DFT results

Mg8Hg7ZnO16 (C2/m) by B3LYP → net magnetic moment 0.00 μB per atom
CrB-type RuTh by r2SCAN → net magnetic moment 0.00 μB per atom